Calculated properties

the gas-phase dissociative ionization e⁻ + [GaBr3]2 → GaBr3⁺ + GaBr3 + 2 e⁻ by ωB97M-V//ωB97X-D3(BJ) (remark: not checked against measurements) => thermochemical threshold at 0 K 11.28 eV
the gas-phase dissociative electron attachment e⁻ + SiMe3(StBu) → SiMe2(StBu)⁻ + CH3 by r2SCAN-D4//ωB97X-D3(BJ) (remark: not checked against measurements) => thermochemical threshold at 0 K 2.25 eV
gas-phase dissociative ionization e⁻ + Hf(NH2)2(NMe2)2 → Hf(NH2)(NMe2)2 + NH2⁺ + 2 e⁻ by B2GP-PLYP-D3(BJ)//ωB97X-D3(BJ) (remark: not checked against measurements) => thermochemical threshold at 0 K 15.68 eV
the gas-phase dissociative electron attachment e⁻ + Rh(O)H → RhH + O⁻ by PBE0-D3(BJ)//ωB97X-D3(BJ) (remark: not checked against measurements) => thermochemical threshold at 0 K 2.24 eV